{"compound": "hydroxylated wz-ZnO(0001) (5.6 μ-OH nm⁻²)", "system": "surface O atom (bonded to 3 Zn, and to In of the adsorbate; level with the adsorbate-free surface's top heavy atom) beside the adsorbed product of the step O-H* + InCp → O-In* + CpH, θ = 0.92 nm⁻²", "method": "r2SCAN ΔSCF on r2SCAN+rVV10 geometries", "remark": "its lab check passed, but had no case like this; the slab has an unscreened polarization field; the product may have lower forms", "relaxation contribution to the O 1s chemical shift with respect to the substrate peak [eV]": -0.37}